formula, symmetry, method, lowest optical phonon at the zone centre (negative if imaginary) [cm⁻¹]
Mo2TiN3, P-6m2, PET-OMat-S (machine-learned potential), 133.4